Calculated properties

The etch step (*NH)(*O)2SiF + H2O(g) → (*O)2SiF(OH)···*NH2 (H2O adding across the Si-N back bond; NH in place of one of the site's O neighbours) on α-cristobalite SiO2(101) with 4.9 single Si-OH groups per nm² (surface area of 1.63 nm² per cell) was studied in transition-state theory on RPBE//r2SCAN+rVV10 (remark: r2SCAN+rVV10 missed its lab check on barriers), where its lg(r/s⁻¹) per free surface site at 25 °C, starting from the gas at a pressure of 1 Torr equals -18.9, its lg(r/s⁻¹) per free surface site at 250 °C, starting from the gas at a pressure of 1 Torr equals -10.1, its lg(r/s⁻¹) per free surface site at 600 °C, starting from the gas at a pressure of 1 Torr equals -5.2, its log10 of the rate constant (s⁻¹) from the adsorbed state at 25 °C equals -12.9, its log10 of the rate constant (s⁻¹) from the adsorbed state at 250 °C equals -2.3 and its log10 of the rate constant (s⁻¹) from the adsorbed state at 600 °C equals 3.3.